Q: What does BLYP give for tetragonal CaCuAsF [P4/nmm, No. 129]?
A: The calculated bandgap is 0.0 eV.

Task: estimate the DFT-LDA result for hexagonal MgAl2P2 [P63/mmc, No. 194].
Answer: calculated bandgap 0.0 eV